Formula & Symmetry & System & Theory & E$_{vac}$ − E$_{VBM}$ [eV] \\
\hline
melilite-type Be$_2$F$_7$LiNa$_2$(1 0 1) slab & - & terminated by F (out of 3 F) over Na, 2 F (out of 3 F) and Be, from the bulk band edges & r²SCAN & 9.08 \\
FOY(1 1 1) slab & P2$_1$/c, no. 14 & terminated by F over O, from the bulk band edges & r²SCAN & 6.61 \\